Simulation summary

ZnCoPdO4 [Imma], (011) surface, ending in half a plane of Pd over Zn, from the bulk band edges; hybrid DFT (HSE06); ionisation energy 5.78 eV
Ca2MnTa2O8(110) surface [C2/c], terminated by CaO over O, from the bulk band edges; r2SCAN+U; ionisation energy 3.90 eV
Cu2CdSiTe2Se2(010) surface [Fmm2], terminated by half a layer of Cu over Te, from the bulk band edges; r2SCAN+rVV10; ionisation energy 5.10 eV
CdBeS2 [Pmc21], (010) surface, ending in S over Be, from the bulk band edges; DFT (r2SCAN); ionisation energy 6.56 eV
Ba3Y2Cu2PtO10(001) surface [C2/m], terminated by half a layer of O over O, from the bulk band edges; DFT (r2SCAN); ionisation energy 5.12 eV
MgPdO3 [R3c], (10-14) surface, ending in half a plane of O over O and Mg, from the bulk band edges; DFT (r2SCAN); ionisation energy 7.03 eV
Ag2CdSiTeS3(111) surface [Cm], terminated by Ag over S, from the bulk band edges; hybrid DFT (HSE06); ionisation energy 5.76 eV
silicon diselenide (SiSe2) [P21/c], (100)-oriented surface, terminated by 2 Se over Si, from the bulk band edges; r2SCAN+rVV10; ionisation energy 6.08 eV
BaAuSbTe3(10-1) surface [P21/m], terminated by Ba over Te, from the bulk band edges; r2SCAN+rVV10; ionisation energy 2.99 eV
SrGa2As2 [P2/m], (001) surface, ending in Ga over As and Sr, from the bulk band edges; hybrid DFT (HSE06); ionisation energy 3.64 eV
delta-yttrium sulfide(10-2) surface [P21/m], terminated by S over S and 2 S, from the bulk band edges; hybrid DFT (HSE06); ionisation energy 6.83 eV
DyMn2O5 [Pbam], (100) surface, ending in 2 O over Dy, from the bulk band edges; r2SCAN+U (remark: 4f levels left out); ionisation energy 5.65 eV
Pd3PtS4(100) surface [P42/m], terminated by half a layer of Pd over Pd and 2 S, from the bulk band edges; hybrid DFT (HSE06); ionisation energy 5.85 eV
Al2Te5(001) surface [C2/m], terminated by half a layer of Te over Te and AlTe, from the bulk band edges; hybrid DFT (HSE06); ionisation energy 5.30 eV
EuAl3(BO3)4 [C2], (100) surface, ending in O over half a plane of O, AlB, half a plane of O and O, from the bulk band edges; DFT (r2SCAN); ionisation energy 6.79 eV
luzonite-type InGa3P4(110) surface [P-43m], terminated by InGaP2 over P, from the bulk band edges; hybrid DFT (HSE06); ionisation energy 5.57 eV
Ba3Sc2WO9(10-10) surface [P-3m1], terminated by half a layer of O over BaSc, from the bulk band edges; DFT (r2SCAN); ionisation energy 6.30 eV
Ag2CuPS4(001) surface [I-4], terminated by Ag (out of AgCu) over 2 S, from the bulk band edges; DFT (r2SCAN); ionisation energy 5.04 eV
scheelite-type SrZnF4(001) surface, terminated by 2 F over SrZn, from the bulk band edges; DFT (r2SCAN); ionisation energy 8.65 eV
ZnGa2TeS3(001) surface [P1], terminated by half a layer of Ga over Te, from the bulk band edges; DFT (r2SCAN); ionisation energy 5.41 eV
monoclinic potassium gadolinium tungstate(110) surface, terminated by 3 O over W2O2, from the bulk band edges; DFT (r2SCAN); ionisation energy 6.37 eV
AlVSbO6(100) surface [P42nm], terminated by 3 O over AlVSb, from the bulk band edges; r2SCAN+U; ionisation energy 7.70 eV
Sr2ZnF6(011) surface [Cmce], terminated by ZnF2 (out of Zn2F6) over half a layer of Sr, 3 F, half a layer of Sr and Zn2F6, from the bulk band edges; DFT (r2SCAN); ionisation energy 6.68 eV
CaMg3SiN4(110) surface [I41/a], terminated by N over Ca, Ca and N, from the bulk band edges; DFT (r2SCAN); ionisation energy 4.06 eV